Task: estimate the PBEsol + Kubo-Greenwood result for randomly located silicon vacancy defects (V_Si) in V3Si [Pm-3n] (mean over directions with stationary atoms, defect-to-lattice-site ratio 6.2:100, or 25% of the silicon positions) (remark: not checked against measurements; may be somewhat high, as the method gives the perfect crystal a resistivity too; many defects may have changed form on relaxing).
Answer: residual resistivity 98.3 μΩ cm and residual resistivity per defect concentration 16 μΩ cm per % of sites